Compound & Case & Method & Remark & Isotropic hyperfine interaction with the ²⁹Si nucleus [MHz] & Anisotropic HF interaction constant b for ²⁹Si (defined by A∥ = a + 2b) [MHz] \\
\hline
Si & Tc interstitial, charge -1, spin 1, about Td symmetry, nucleus: Si with 4 Si at 2.35 to 2.36 Å, 4.49 Å from the atom with the most spin, mean of 12 alike & r2SCAN on HSE06 geometries & sensitive to the k-mesh; the isotropic part lacks core polarization & -12.1 & -0.36 \\